First-principles data

When a (110)-oriented tetragonal TaNbW$_2$ surface in P4/mmm (film thickness 11.3 Å) is calculated with LDA, the average DOS within approximately ±0.2 eV of the Fermi level is 0.800 states/eV per atom.
When Nb substituting for Ta (site 3 of 3) in Ta5Mo3 in C2/m (1 in 15) is calculated with r²SCAN, the lattice parameter a is 10.28 Å, the b-axis lattice constant is 3.220 Å, the unit cell dimension c is 9.277 Å, the doped-site bond distance d$_{avg}$, averaged over the 14 nearest neighbours is 2.996 Å and the ΔV$_{atom}$/V$_{atom}$ is 0.013 %.
We ran PET-OMat-S (machine-learned potential) on monoclinic Sb$_2$AsS$_2$ in C2/m (remark: doubtful: it includes the strain energy of another functional's geometry) and found that its formation energy from the elements is -0.15 eV per atom.
When a 2D sheet of monoclinic WMoSTe$_3$ in P2$_1$/m (N = 2 layers) is calculated with LDA, the cleaving energy is 0.24 J/m^2.
When the (101) surface of Rh2NiAl3 in P4/mmm (11.2 Å film) is calculated with OFR2 (remark: doubtful: it includes the strain energy of another functional's geometry), the surface energy σ is 2.49 J/m^2.
When a (110)-oriented monoclinic Ca$_2$La$_3$Ir$_2$ surface in C2/m (film thickness 7.5 Å) is calculated with r²SCAN, the average DOS within approximately ±0.2 eV of the Fermi level is 0.970 states/eV per atom.
We ran rVV10 on $\mathrm{V_{Ga}}$ (q = 0) (site 4 of 4) in trigonal InGa$_2$AlSe$_4$ in P3m1 (48-atom supercell, referenced to the pure elements) and found that its formation enthalpy is 2.27 eV.
When $\mathrm{Ni_{Co}}$ (q = 0) in orthorhombic Rb$_2$CoNi$_2$S$_4$ in Fmmm (36-atom supercell, referenced to the pure elements) is calculated with r²SCAN, the formation enthalpy is -0.30 eV.